Q: What does PBE+D3(BJ) give for hexagonal MnVS2Se2 [P-6m2] (remark: not the ground state)?
A: The density ρ is 5.249 g cm⁻³, the mean NN distance is 2.372 angstrom, the lattice parameter along the a axis is 3.180 angstrom, the cell length c is 11.85 angstrom and the ⟨d⟩ from the Mn site to its 6 NNs is 2.292 angstrom.

Q: What does HSE06@PBE give for monoclinic GeSi2N4 [P21/m]?
A: The calculated energy band gap is 4.97 eV.

Q: What does GGA-PBEsol give for rock-salt ZnO [Fm-3m]?
A: The density ρ is 6.923 g cm⁻³, the mean NN distance is 2.137 angstrom, the lattice parameter along the a axis is 4.274 angstrom and the shortest Zn–X distance (X any atom) is 2.137 angstrom.
Measurements on ZnO (Fm-3m) find a density of 6.91 g/cm³ (rock salt) and a = 4.28 Å (NaCl type).

Q: What does GGA-PBEsol give for rhombohedral PbCdSeTe [R3m]?
A: The ΔH_f is -0.40 eV atom⁻¹.

Task: estimate the GGA-PBEsol result for orthorhombic FeCoMnNi [Pmmm] (remark: not the ground state).
Answer: ΔH_f 0.06 eV atom⁻¹

Q: What does CHGNet 0.3.0 (machine-learned potential) give for B3 AlAs ((001)-plane biaxial strain: -1%)?
A: The lowest zone-centre optic mode frequency (negative when imaginary) is 151.2 cm^-1.

Task: estimate the GW (G₀W₀@PBE) result for Hg2ZnTe3 [C2] (+2% biaxial strain in the (001) plane, other dimensions held).
Answer: calculated energy band gap 1.28 eV

Q: What does DFT-LDA give for rhombohedral GeTi3O8 [R3m] ((0001)-plane biaxial strain: +2.4%)?
A: The electron effective mass m* is 1.23 m_0.

Task: estimate the CHGNet 0.3.0 (machine-learned potential) result for BaWO4 [I41/a] (at 6 GPa).
Answer: volume per atom 15.9 Å3/atom

Q: What does DFT-LDA give for PtPd3Ni2Si3 [Amm2] (+3% uniaxial strain along [100])?
A: The volume per atom is 12.8 Å3/atom.

Task: estimate the PET-OMAD-S (machine-learned potential) result for cubic ZrOS.
Answer: bulk modulus 136 GPa

Task: estimate the PET-OMat-S (machine-learned potential) result for FeCo2Ni [P4/mmm].
Answer: second-order elastic constant C44 132.3 GPa